First-principles data

compound, symmetry, functional, result
Pd₂SbSc, "Fm3̄m, No. 225", DFT (r2SCAN), total DOS at the Fermi energy calculated with SOC 0.33 per eV per atom
GaPt₃Zn₃, "R3̄m, No. 166", DFT (r2SCAN), total DOS at the Fermi energy calculated with SOC 0.26 per eV per atom
LaMgScSn₂, "I4̄m2, No. 119", DFT (r2SCAN), total DOS at the Fermi energy calculated with SOC 0.37 per eV per atom
S₈ScTa₄, "P6₃/mmc, No. 194", DFT (r2SCAN), total DOS at the Fermi energy calculated with SOC 0.33 per eV per atom; spin-orbit-corrected cohesive energy E_coh 5.90 eV/atom
CaAu10In, Pmmm, DFT (r2SCAN), total DOS at the Fermi energy calculated with SOC 0.32 per eV per atom
Hf6FeGa2, P-62m, DFT (r2SCAN), total DOS at the Fermi energy calculated with SOC 0.99 per eV per atom
Ti4InSnC2, P-6m2, DFT (r2SCAN), total DOS at the Fermi energy calculated with SOC 0.38 per eV per atom
GeSnSr₂Te₅, "Cmc2₁, No. 36", r2SCAN+rVV10, total DOS at the Fermi energy calculated with SOC 0.11 per eV per atom